Simulation summary

N interstitial at the (112)[11̄0] symmetric tilt GB in θ-CuAl₂, one segregated atom for every 0.83 nm² of boundary | GGA-PBEsol (remark: not checked against measurements; it's nearly two separate defects in one place) | segregation energy for the energetically preferred site, interstitial solute in bulk CuAl₂ as reference (negative = stable segregation) -0.13 eV